C₂N₄O₄S₃ [C2/c, #15], under biaxial strain of -3% in the (001) plane
functional: rVV10
theoretical band gap: 1.43 eV

Hf₆CSb [R-3, #148]
functional: HSE06
formation energy: -0.42 eV per atom

ordered Rb₀.₅K₀.₅CO [Cmcm, #63], +3% strain along [010], no Poisson relaxation
functional: mBJ
theoretical smallest direct gap: 4.560 eV

Sb₃Te₃O [P6₃/m, #176], in the Sb₃Se₃O lattice
functional: SG4
remark: doubtful
density of states within about 0.4 eV of the Fermi level: 0.368 states/eV per atom

Ti₃Pd₅ [P4/mmm, #123]
functional: HSE06
density of states within about 0.2 eV of the Fermi level: 0.357 states/eV per atom

zirconium monogermanide [Pnma, #62], under biaxial strain of -2.25% in the (001) plane
functional: PBEsol
density of states within about 0.2 eV of the Fermi level: 0.225 states/eV per atom
energy relative to the unstrained cell: 17.97 meV/atom
mean in-plane stress, positive in tension: -7.080 GPa

alpha-tetrathiafulvalene (C6H4S4) [P21/c], +0.5% biaxial strain in the (001) plane
functional: HSE06+D3(BJ)
theoretical smallest direct gap: 2.217 eV
hole mass (harmonic mean over directions): 2.025 m_e

PbGeBr₄ [P2/m, #10]
functional: LDA
lowest optical phonon at the zone centre (negative if imaginary): 39.84 cm⁻¹

Ir₂Ga₂Ge [P-3m1, #164]
functional: SG4
remark: doubtful: it relaxed to a cell whose proportions differ from the given one's by over 8%
volume: 15.7 Å³ per atom

TaMoCo4 [P-3m1]
functional: PBEsol+DMFT
theoretical band gap: 0.00 eV

VSn₂Se₆ [C2/m, #12], +3% uniaxial deformation along [010]
functional: HSE06+D3(BJ)
remark: doubtful: the k-mesh, or the interpolation on it, may be too coarse
net magnetic moment: 0.13 μB per atom

Pb₃GeO₅ [P-43m, #215]
functional: PBEsol
lowest optical phonon at the zone centre (negative if imaginary): -146.3 cm⁻¹
mean electronic relative permittivity: 6.835
long-wavelength refractive index (mean over directions): 2.615
birefringence (extraordinary less ordinary index): 0.000

TaWN₂ [P-6m2, #187], biaxially strained by -3.6% in the (0001) plane, cell otherwise fixed
functional: LDA
density of states within about 0.2 eV of the Fermi level: 0.345 states/eV per atom
mean Fermi velocity: 6.534 10⁵ m/s
energy relative to the unstrained cell: 86.25 meV/atom
mean in-plane stress, positive in tension: -40.06 GPa

KSc₂NbO₆ [R3, #146]
functional: r2SCAN
remark: doubtful
hole mass (harmonic mean over directions): 2.021 m_e

K₇Ag₅Sb₄O₁₆ [P2, #3]
functional: SevenNet-l3i5 (machine-learned potential)
formation energy: -1.23 eV per atom

Sr₂Ge₃Se₈ [C2/m, #12], under 1 GPa
functional: PBEsol
volume: 25.7 Å³ per atom